Q: What does HSE give for the N2 interstitial in amorphous In-Zn oxide with a cation ratio of In:Zn = 1:5 (site adjoining a void, optimized at q = 0 to molecular N2, one N with no M–N bond, the other with a 2.21 Å bond to Zn, εF at the CBM, chemical potential from N2 gas) (remark: a learned potential made the glass; not checked against measurements; without dispersion; one site in one model)?
A: The defect formation energy E^f[X^q] for q = 0 is 1.71 eV.

Task: estimate the RPBE ΔSCF on r2SCAN+rVV10 geometries result for a Si atom (in ClSi; bonded to Cl, and to 3 Ru of the surface) of reacted SiH3Cl (split into ClSi (on Ru) and 3 × H (on Ru)) on clean Ru(0001) (adsorbed at an areal density of 0.99/nm²) (remark: not checked against measurements; other products may be lower).
Answer: Si 2p3/2 XPS chemical shift vs. Si bonded to 3 H and Cl in the free SiH3Cl molecule, corrected by adding the work function of the surface without the adsorbate -3.32 eV

Task: estimate the PBE0-D3(BJ)//ωB97X-D3(BJ) result for the gas-phase dissociative electron attachment e⁻ + WO2I2 → WOI2⁻ + O (remark: not checked against measurements).
Answer: thermochemical threshold Eth(0 K) 4.87 eV

Task: estimate the r2SCAN on r2SCAN+rVV10 geometries result for an O atom (bonded to H and O; accepting an H bond from O, donating an H bond to O) of intact adsorbed H2O2 on a-HfO2 (6.7 OH/nm²) (adsorbed at an areal density of 0.84/nm²) (remark: one small patch, and a learned potential made the glass).
Answer: ground-state Bader charge of O -0.69 e